Calculated properties

compound, space group, system, method, DOS near EF (about ±0.4 eV) [states/eV per atom]
Nb6AlAs, Pm-3, "P substituting for As, 1 in 4", rev-vdW-DF2, 0.961